We ran rev-vdW-DF2//r²SCAN+rVV10 on the reaction O-H* + HfCp(NMe2)3 → O-Hf(C5H5)(NMe2)2* + HNMe2 (HfCp(NMe2)3 = (cyclopentadienyl)tris(dimethylamido)hafnium) at a full inhibitor layer of acetic acid (bound by AcOH + OH* → C2H3O2* + H2O; 3.4 per nm²), less one molecule per cell, on amorphous SiO2 with 4.1 OH per nm² (1.45 nm² cell) (remark: not checked against measurements; from a constrained structure, not a true saddle; one patch of a glass that a learned potential made; the slab has a lower form) and found that its apparent barrier (transition state vs. separated reactants) is -0.30 eV, its ΔE‡ (from the adsorbed state) is 0.49 eV and its change in transition-state energy due to the inhibitor (inhibited − uninhibited, most favorable site on each) is 1.16 eV. We ran optB88-vdW//r²SCAN+rVV10 on the reaction RuO4 → RuO3* + O* at a full inhibitor layer of butanethiol (bound by BuSH → C4H9S* + ½ H2; 5.7 per nm²) on bare Ru(0001) (1.57 nm² cell) (remark: not checked against measurements; from a constrained structure, not a true saddle; the inhibitors move aside, over an unknown barrier; the top may be a constrained point on the way into the layer) and found that its apparent barrier (transition state vs. separated reactants) is 0.15 eV and its change in transition-state energy due to the inhibitor (inhibited − uninhibited, most favorable site on each) is 4.71 eV. We ran ωB97M-V//r²SCAN+rVV10 on the reaction N-H* + HfI4 → N-HfI3* + HI at a full inhibitor layer of acetylacetone (enol) (bound by Hacac + NH2* → C5H7O2* + NH3; 3.4 per nm²), less one molecule per cell, on amorphous Si3N4 with 4.3 NH2 and 4.3 NH per nm² (1.16 nm² cell) (remark: not checked against measurements; from a constrained structure, not a true saddle; its edge-sharing tetrahedra may be unusually reactive; one patch of a glass that a learned potential made; the slab has a lower form) and found that its apparent barrier (transition state vs. separated reactants) is 1.01 eV, its ΔE‡ (from the adsorbed state) is 2.75 eV and its change in transition-state energy due to the inhibitor (inhibited − uninhibited, most favorable site on each) is 2.54 eV.